First-principles data

Compound; Space group; System; Method; Result
orthorhombic SrCaPt2Cd; #44; -; SevenNet-0 (machine-learned potential); "VRH shear modulus G 18.32 GPa; Hill-averaged Young's modulus 50.46 GPa"
tetragonal ordered Si0.5Ge0.5; #119; Ga-for-Si substitution (next to 2 Ge and 2 Si), substituted fraction x = 1/15; DFT-LDA; substitutional energy 0.43 eV
monoclinic ordered Mg0.5Zn0.5O; #8; -; GGA-PBEsol; volume 11.9 Å3/atom
tetragonal Na3PSe4; #114; -; GGA-PBEsol; volume 23.7 Å3/atom